| Formula | Space group | System | Theory | Result |
|---|---|---|---|---|
| WGa | No. 129 | - | r2SCAN | bulk modulus 180 GPa |
| Ba2LaFe3O8 | P4/mmm | - | r2SCAN+U | mean atomic volume 13.5 Å3/atom |
| Sr₃Al₂Hf₂SiO₁₂ | No. 142 | - | an estimate of Ce³⁺'s light (r2SCAN+U ΔSCF and a learned potential's force constants) | estimated Ce³⁺ Stokes shift 0.29 eV; predicted full width at half maximum of each of the two Ce³⁺ emission sub-bands at 300 K 231 meV |
| VRu3Ir2 | P-62m | - | PBEsol | electrical resistivity at 300 K 14.7 μΩ-cm |
| Na₂CuSbTe₃ | No. 198 | - | r2SCAN+rVV10 | Wulff-averaged surface energy 0.38 J m-2; flatness of the minimum-surface-energy crystal shape 1; elongation of the Wulff polyhedron 1; Wulff crystal sphericity 0.96; energy of formation of a 5 nm nanocrystal -0.405 eV atom⁻¹ |
| BaAg₂SiSe₃S | No. 8 | (111̄)-oriented surface | r2SCAN+rVV10 | surface energy γ 0.56 J m-2 |
| SrB4O7 | Pmn21 | - | r2SCAN | net spin moment 0.00 μB per atom |
| MgZnBe2Te4 | P2/m | - | HSE06 | calculated smallest direct gap 1.98 eV |
| LiSi₆N₄ | No. 9 | (010)-oriented surface | r2SCAN | VBM depth below vacuum 5.06 eV |
| Sr₅ZnSn₂N₂ | No. 123 | - | r2SCAN | formation energy -0.72 eV atom⁻¹ |
| MoGaAl | P3212 | - | r2SCAN | formation energy -0.15 eV atom⁻¹ |
| HgAu₂SiTe₄ | No. 81 | - | r2SCAN+rVV10 | D_calc 7.72 g/cm^3; energy relative to competing phases 75 meV per atom; cohesive energy of the solid 2.93 eV atom⁻¹ |
| ordered BeTe₀.₅Se₀.₅ | No. 26 | - | r2SCAN+rVV10 | bulk modulus 69 GPa |
| Hf₂N | No. 58 | (011)-oriented surface | r2SCAN | WF 3.17 eV |
| Ta₇B₄C₆ | No. 12 | no spin | r2SCAN | D_calc 13.14 g/cm^3; cohesive energy of the solid 8.00 eV atom⁻¹; density of states at the Fermi level 0.275 per eV per atom |
| AgHF₂ | No. 127 | (100)-oriented surface | r2SCAN | surface energy γ 0.29 J m-2 |